Computed values

With PBE+D3(BJ), we obtain for orthorhombic SnZnO2 [Imma, No. 74] (remark: without LO-TO splitting) a highest phonon wavenumber at q = 0 (without LO–TO splitting) of 540 1/cm.